| formula | space group | case | theory | result |
|---|---|---|---|---|
| strontium silver copper oxide Sr₂AgCuO₄ | C2/m, No. 12 | - | hybrid DFT (HSE06) | calculated band gap 1.44 eV |
| titanium nitride TiN | - | - | DFT-LDA | density of states N(E) averaged over approximately E_F ± 0.4 eV 0.393 states/eV per atom; highest Γ-point phonon frequency of the simulation cell 579.7 cm⁻¹ |
| ordered Ge₀.₂₅Sn₀.₆₂₅Si₀.₁₂₅ | Cmm2, No. 35 | - | DFT (PBEsol) | V/N 31.4 Å³/atom |
| ordered CdS₀.₂₅Te₀.₇₅ | Pmm2, No. 25 | - | hybrid DFT (HSE06) | calculated direct band gap 1.344 eV |
| KRb2Ag3Sb2 | R-3m | - | DFT (PBEsol) | transverse wave speed c_T in a polycrystalline solid 1.240 km s⁻¹; Debye temperature from elastic constants 130.5 K |
| MgHgGe₂As₄ | I4̄, No. 82 | +2.4% [001] uniaxial strain | DFT (PBEsol) | strain-induced change in total energy 1.899 meV per atom; σ (uniaxial, tension positive) 1.030 GPa |
| Ag-Al compound AgAl₇ | P2/m, No. 10 | - | DFT (r2SCAN) | a-axis length 4.835 Å; lattice constant b 2.872 Å; unit cell dimension c 9.454 Å; density 3.815 g/cm³; average nearest-neighbor distance ⟨d_NN⟩ 2.807 Å; interaxial angle β in the conventional cell 100.3 degrees |
| Mg-Ag-Zn-Hg compound Mg₂AgZn₂Hg | C2/m, No. 12 | biaxial ε_∥ = +2.25%, (001) plane | DFT (PBEsol) | maximum distance from Mg to its first-shell neighbors 3.343 Å; lattice strain perpendicular to the (001) planes -1.532 % |
| yttrium ruthenium silicide YRuSi | P4/nmm, No. 129 | - | DFT (PBEsol) | density of states N(E) averaged over approximately E_F ± 0.2 eV 0.674 states/eV per atom; G_H 62.62 GPa; VRH Young's modulus 158.6 GPa; C11 220.2 GPa; C12 76.92 GPa; C13 72.22 GPa |
| Ti-Co-Cu compound TiCoCu | Cmcm, No. 63 | - | hybrid DFT (HSE06) | density of states N(E) averaged over approximately E_F ± 0.2 eV 0.259 states/eV per atom |
| BaMoAsO₆ | P312, No. 149 | - | rMS-RPBEl | density of states N(E) averaged over approximately E_F ± 0.2 eV 0.083 states/eV per atom; near-E_F spin polarization 56.50 %; largest on-site spin moment 0.754 μB |
| Co-V compound CoV | P4/mmm, No. 123 | - | DFT (r2SCAN) | V/N 11.4 Å³/atom |